{"compound": "SeTeW", "space_group": "Pmmn, No. 59", "system": "nanosheet, 2 monolayers", "method": "optB86b-vdW", "electron affinity [eV]": 3.92}
{"compound": "C15 Co2Ti", "system": "K incorporated on the Ti sublattice, 1 out of 8", "method": "DFT (PBEsol)", "density of states within about 0.4 eV of the Fermi energy [states/eV per atom]": 1.339}
{"compound": "MgGaAlO4", "space_group": "Cm", "system": "Pb substituting for Al (6-fold site), 1 in 8", "method": "r2SCAN+rVV10", "energy of substitution [eV]": 7.69}
{"compound": "MnNa2Se4Sn", "space_group": "I-4, No. 82", "system": "neutral Na vacancy (V_Na) (site 2 of 2), 32-atom simulation cell", "method": "DD-r2SCANH", "computed maximum bandgap in the neighbourhood of the Fermi energy [eV]": 2.139, "total magnetic moment per cell [μB]": 1, "maximum local spin moment [μB]": 4.485}